Calculated properties

Task: estimate the GGA-PBEsol result for tetragonal MnCuZnAl [P4mm] (+2.25% shear strain between [100] and [001]).
Answer: magnetic moment per atom 0.6 μ_B/atom

Q: What does revTPSS give for monoclinic CdMnSe2 [Cm]?
A: The magnetic moment per atom is 0.0 μ_B/atom.

Task: estimate the r²SCAN result for trigonal BaNi2Si2O8 [P-3m1].
Answer: magnetic moment per atom 0.0 μ_B/atom

Task: estimate the r²SCAN result for monoclinic Ta4Co6RhCu [Cm] (at 1.5 GPa).
Answer: magnetic moment per atom 0.7 μ_B/atom

Task: estimate the r²SCAN result for Ba3NiP2O9 [P63/mmc].
Answer: magnetic moment per atom 0.1 μ_B/atom

Q: What does PBE+U give for Ca2YMn3O7 [Pmmm]?
A: The magnetic moment per atom is 1.0 μ_B/atom.

Q: What does GGA-PBE give for Co2Ni2Al3 [R-3m] (+2.4% biaxial strain in the (0001) plane, other dimensions held)?
A: The magnetic moment per atom is 0.3 μ_B/atom.

Task: estimate the GGA-PBE result for orthorhombic VNbO4 [Cmmm] (+2% biaxial strain in the (100) plane).
Answer: magnetic moment per atom 0.3 μ_B/atom